Calculations on the reaction Ru(PhEt)(Et-chd) → Ru(PhEt)* + Et-chd (with further changes of bonds; Ru(PhEt)(Et-chd) = (1-ethyl-1,4-cyclohexadiene)(ethylbenzene)ruthenium) on TiN(111) capped by 1 ML O in the next-layer N positions, with one in three O bearing H (0.93 nm² supercell, gas pressure 10 Pa) with transition-state theory on r2SCAN+rVV10 (remark: this method missed its lab check on sticking probabilities; crowded by its periodic images; from a constrained structure, not a true saddle; with estimated vibrations) yield an Arrhenius activation energy of the reaction from the adsorbed state at 250 °C of 1.35 eV, a log10 of the forward prefactor in s⁻¹ at 250 °C, with the adsorbed state as the initial state of 10.5 and a log10 of the forward rate constant from the adsorbed state (s⁻¹) at 250 °C of -2.5.
Calculations on the reaction MoOCl4 → MoOCl3* + Cl* at a full inhibitor layer of butanethiol (bound by BuSH → C4H9S* + ½ H2; 6.1 per nm²) on pristine W(110) (1.48 nm² supercell, gas pressure 10 Pa) with transition-state theory on optB88-vdW//r2SCAN+rVV10 (remark: not checked against measurements; each molecule is taken to wait as the bound ion; from a constrained structure, not a true saddle; the adsorbed precursor is ionized, so this holds only at about one per cell; the inhibitors move aside, over an unknown barrier; the top may be a constrained point on the way into the layer; with estimated vibrations) yield an Arrhenius activation energy of the reaction from the adsorbed state at 400 °C of 2.80 eV, a log10 of the forward rate constant from the adsorbed state (s⁻¹) at 400 °C of -8.8 and a log₁₀ of the forward reaction rate per surface site (s⁻¹) at 400 °C, back reaction ignored of -9.4.